Task: estimate the rVV10 result for trigonal HfSnS<sub>2</sub>Te<sub>2</sub> (space group P3m1).
Answer: lowest zone-center optical phonon frequency (negative if imaginary) 15.87 cm-1

Task: estimate the r²SCAN result for BaMgZrSe4 (space group P4/nbm) (+2.4% biaxial strain in the (001) plane, other dimensions held).
Answer: lowest zone-center optical phonon frequency (negative if imaginary) 36.90 cm-1, ⟨ε<sub>∞</sub>⟩ 4.458, n<sub>avg</sub> (long-wavelength limit, mean over directions) 2.111 and linear birefringence (e-ray index minus o-ray index) -0.030

Task: estimate the N12 result for hexagonal potassium indium oxide (KInO<sub>2</sub>) (space group P6<sub>3</sub>/mmc) (biaxially strained by +1% in the (11-20) plane).
Answer: lowest zone-center optical phonon frequency (negative if imaginary) 33.67 cm-1, ⟨ε<sub>∞</sub>⟩ 3.712 and n<sub>avg</sub> (long-wavelength limit, mean over directions) 1.927

Q: What does BEEF-vdW give for tetragonal Ag-Cu compound AgCu<sub>5</sub> (space group P4/mmm) (10 GPa)?
A: The lowest zone-center optical phonon frequency (negative if imaginary) is 87.09 cm-1.

Q: What does PBEsol give for monoclinic Sr-Ca-Ag-Zn compound Sr<sub>5</sub>CaAg<sub>4</sub>Zn<sub>2</sub> (space group C2/m) (2 GPa)?
A: The lowest zone-center optical phonon frequency (negative if imaginary) is 32.20 cm-1.

Q: What does HSE06 give for tetragonal hafnium germanide (Hf<sub>2</sub>Ge) (space group I4/mcm) (biaxially strained by -1% in the (001) plane)?
A: The lowest zone-center optical phonon frequency (negative if imaginary) is 86.81 cm-1.

Q: What does r²SCAN give for CrSnS2 (space group R-3m) (remark: not the ground state)?
A: The lowest zone-center optical phonon frequency (negative if imaginary) is 21.68 cm-1.

Task: estimate the r²SCAN result for Ca3SeO6 (space group R-3).
Answer: lowest zone-center optical phonon frequency (negative if imaginary) 127.5 cm-1

Task: estimate the PBEsol result for monoclinic Ba-Ag-In compound Ba<sub>2</sub>Ag<sub>3</sub>In (space group Cm).
Answer: lowest zone-center optical phonon frequency (negative if imaginary) 60.07 cm-1, electron-phonon coupling parameter 0.288 and average distance an electron travels between collisions at 300 K 5.882 nm

Q: What does HSE06 give for tetragonal lanthanum nickel arsenide (LaNi<sub>2</sub>As<sub>2</sub>) (space group I4/mmm) (biaxially strained by +0.75% in the (001) plane)?
A: The lowest zone-center optical phonon frequency (negative if imaginary) is 35.47 cm-1.

Q: What does PET-MAD-S 1.6 (machine-learned potential) give for trigonal Ti-V compound TiV<sub>5</sub> (space group P-3m1)?
A: The lowest zone-center optical phonon frequency (negative if imaginary) is 144.6 cm-1.

Q: What does HSE06 give for rhombohedral magnesium lanthanum tin oxide (MgLa<sub>2</sub>SnO<sub>6</sub>) (space group R-3)?
A: The lowest zone-center optical phonon frequency (negative if imaginary) is -40.03 cm-1.

Q: What does PBEsol give for orthorhombic PbMg<sub>2</sub>ZnSeTe<sub>3</sub> (space group Amm2)?
A: The lowest zone-center optical phonon frequency (negative if imaginary) is 37.69 cm-1.

Task: estimate the PBEsol result for Mg2ScPd2 (space group C2/m) (+1.6% uniaxial strain along [001], other dimensions held).
Answer: lowest zone-center optical phonon frequency (negative if imaginary) 81.30 cm-1

Q: What does HSE12 give for tetragonal niobium cobalt ruthenium silicide (NbCoRuSi<sub>2</sub>) (space group I-4m2) (at the lattice parameters of NbCoNiSi<sub>2</sub>) (remark: doubtful: the cells may be in different spin or electronic states, so their differences needn't come from the stated change)?
A: The lowest zone-center optical phonon frequency (negative if imaginary) is 126.2 cm-1.

Task: estimate the HSE06 result for tetragonal SrNbNO<sub>2</sub> (space group I4cm) (+1% uniaxial deformation along [110], cell otherwise fixed).
Answer: lowest zone-center optical phonon frequency (negative if imaginary) 37.94 cm-1